[PW91] Cu2AlSe2 [I4/mmm, tetragonal]: volume per atom = 18 Å³ per atom